Simulation summary

LC-ωPBE-D3(BJ)/SMD//B3LYP-D4 with no outer waters predicts that the aqueous ligand substitution [Ta(C2O4)(OH)4]⁻ + C2H2O4 → [Ta(C2O4)2(OH)2(H2O)]⁻ + H2O (ligand, in any protonation state: oxalate) (remark: not checked against measurements, and ωB97M-V/SMD's mean absolute error on binding constants is 9.3 log units) has a log K at 25 °C of 5.7.

PW6B95-D3(BJ)//ωB97X-D3(BJ) (ωB97X-V for some structures) gives the abstraction reaction W(CH3)6 + O → W(CH2)(CH3)5 + OH in the gas phase (remark: the same calculation in ωB97M-V missed its lab check on activation energies) a TS enthalpy relative to isolated reactants (triplet surface, T = 298 K) of -13.0 kJ mol⁻¹.

r2SCAN+rVV10 gives the reaction Si-CH3 + CH3OH → Si-OCH3 + CH4 of one molecule with one Si-CH3 bond in carbon-doped oxide (SiCOH) with one CH3 for every three Si (amorphous Si30C10O55H30 model) (mean from a sample of 3 typical bonds) (remark: this method missed its lab check on reaction energies; the glass is a bond-switching model) an overall reaction energy from the separated molecule and glass to the reacted glass and gaseous by-product (negative if exothermic) of -1.27 eV.

RPBE at r2SCAN's lattice gives the nitrogen–vacancy complex (N_C–V_C) in zinc-blende SiC (3C polytype, charge -1, Cs symmetry, atom: the defect's N, with 3 Si as neighbours) an ωE (stiffest axis, all other atoms clamped) of 696 cm^-1.

r2SCAN on r2SCAN+rVV10 geometries gives intact adsorbed MoO2Cl2 on aminated monoclinic HfO2(001), with 3.8 bridging NH2 and 3.8 bridging OH per nm² (coverage 0.95 per nm²) (remark: the surface is metastable, as it has a lower form) a change in the vacuum energy level from the adsorbate-free to the adsorbate-covered surface of 1.24 eV.

BEEF-vdW on rev-vdW-DF2 geometries gives an ordered monolayer of the carboxylic acid C5H10O2 (R-COOH → RCOO* + ½ H2, R = butyl) on bare Al(111) (4.84 molecules per nm², 1 per cell) (remark: not checked against measurements; a thicker slab binds a little more weakly) a reaction energy per molecule relative to the uncoated surface and gas-phase molecules (negative = favorable) of -1.86 eV.

r2SCAN+rVV10 + transition-state theory with a kT/h prefactor predicts that a threefold-coordinated Ge with two Si and one Ge neighbours and an unpaired dangling bond, near SiO2 on relaxed Si0.5Ge0.5(001) (0.5 Å into the Si0.5Ge0.5 from interface 2, total charge 0, reaction: Ge• + HF → Ge-F + H) (remark: one path at one site in one model; the released atom ends up bonded, not free; not checked against measurements) has a log₁₀ of the forward reaction rate (s⁻¹) including zero-point energy at 125 °C of 1.4, a log₁₀ of the forward reaction rate (s⁻¹) including zero-point energy at 400 °C of 6.4, a log10 of the backward rate constant in s⁻¹, including ZPE correction, at 125 °C of -1.2 and a log10 of the backward rate constant in s⁻¹, including ZPE correction, at 400 °C of 4.8.

HSE06 on r2SCAN geometries gives cubic BN (F-43m) with a 6.25% Se fraction on the N sublattice (5.3×10²¹ cm⁻³) (non-SOC calculation, ordered array of neutral impurities, host at its undoped r2SCAN lattice constants) (remark: this method missed its lab check) a theoretical bandgap shift of the undoped host with the same number of added electrons and a uniform compensating background of -0.188 eV, a Drude effective mass of the pure host with as many conduction electrons on a homogeneous positive background of 0.452 m_0 and an unscreened plasma energy ħω_p of the undoped host at the same electron density in jellium of 4.03 eV.

r2SCAN with a full core hole predicts that an O atom (neighbours In at 2.00 Å (which has 5 O), In at 2.05 Å (5 O), In at 2.11 Å (6 O)) in amorphous InGaZnO_x (In/Ga/Zn molar ratio 2/1/1) (pristine, quenched model 5, 1 eV broadening, energies calibrated against the measured ZnO peak) (remark: such values missed their lab check; a learned potential made the glass) has an E_onset (O K-edge, σ = 0.25 Mb) of 531.53 eV, a centre of gravity of the oxygen K-edge X-ray absorption spectrum over 528–548 eV of 538.44 eV, a X-ray absorption peak energy Ep (O K edge, 1st of 2 peaks) of 533.9 eV and a position of the 2nd of 2 oxygen K-edge absorption peaks of 538.6 eV.

r2SCAN+rVV10 predicts that a gain peak (mostly the antisymmetric C-H stretch of CH3 bonded to Al) in the infrared difference spectrum (after less before, reacting groups only, field normal to the surface, 20 cm-1 line width) of the step O-SiMe3* + Al2Me6 → O-Al2Me5* + SiMe4 (earlier: SiMe3(NMe2) binds at O-H and loses NMe2 as HNMe2) on hydroxylated α-Al2O3(0001) with a bridging OH density of 15.3 nm⁻² (slab model with a cell area of 1.4 nm²) (remark: not checked against measurements; the product may have lower forms) has a per-cell gain in infrared absorption intensity, given as that of one equally tall line of 25 km/mol.

transition-state theory on HSE06-D3(BJ)//r2SCAN+rVV10 gives the etch step (*N)2(*NH)Si(OH) + HF(g) + NH3(g) → (*N)(*NH)SiF(OH) + *NH + NH3(g) (HF breaking the Si-N back bond (to *N), with NH3 as the proton's relay) on β-Si3N4(0001) slab capped with 6.0 OH/nm² and 6.0 NH/nm² (lateral cell size: 1.50 nm²) (remark: r2SCAN+rVV10 missed its lab check on barriers; a higher saddle may lie on the way; a proton is already shared or passed in the adsorbed state; the saddle covers only a later part of the step; the surface is metastable, as it has a lower form) a log10(k/s⁻¹) for barrier crossing from the adsorbed state at 25 °C of -12.5, a log10(k/s⁻¹) for barrier crossing from the adsorbed state at 250 °C of -1.2 and a log10(k/s⁻¹) for barrier crossing from the adsorbed state at 600 °C of 4.9.

PBEsol on r2SCAN geometries gives W-site P in amorphous Ta40W35Si25 (site-averaged) (remark: not checked against measurements; a learned potential made the glass; only 2 sites gave a value; sites were chosen for an easy hop of the host's atom) a migration barrier into a neighboring W vacancy of 0.84 eV.

r2SCAN+rVV10//rev-vdW-DF2 predicts that the reaction CH3CCCCH2* → CH3CC* + CH2C* on Al/Rh-terminated RhAl(110) precovered with 4.9 AlCl per nm² (1.01 nm² cell) (remark: the same calculation in rev-vdW-DF2 missed its lab check on clean surfaces' barriers; an adsorbed state may be short-lived) has an ETS − EIS, with the adsorbed reactant as initial state of 1.34 eV.

r2SCAN-D4//ωB97X-D3(BJ) predicts that the product complex for the gas-phase ligand-exchange reaction GaHF2 + AlH3 → GaH2F + AlH2F (spin-zero state) (remark: not checked against measurements) has a relative enthalpy at 298 K (vs. separated reactants) of -292.8 kJ mol⁻¹.

r²SCAN gives Si on F's site in rhombohedral YOF (R-3m) (remark: this charge state isn't settled) an off-center displacement of Si (charge state -1) of 1.99 angstrom, an off-center displacement of Si (charge state -2) of 0.77 angstrom and an off-center displacement of Si (charge state -3) of 0.79 angstrom.

HSE06 on r2SCAN geometries predicts that an O atom (bonded to 3 Ga at 1.86 to 1.90 Å) (the higher in coupling of 2 such) in amorphous gallium zinc oxide with an atomic Ga:Zn ratio of 1:1 (quenched structure 3, no defects) (remark: such values missed their lab check; a learned potential made the glass) has an electric quadrupole coupling constant C_Q of the O-17 nucleus of 6.53 MHz.